- PtNi$_2$CuAl$_4$ (P4mm, No. 99), Ge replacing Al (GeAl) (next to 6 Al and 8 Ni), 1 in 16: optB86b-vdW density of states within about 0.4 eV of the Fermi energy 0.339 states/eV per atom